First-principles data

| Compound | Space group | Theory | net magnetic moment μ [μB/atom] |
|---|---|---|---|
| LaCu16Hg7AlSi7Te32 | P-42m | HSEsol | 0.00 |
| Y2Be3N4 | Fmmm | r2SCAN | 0.00 |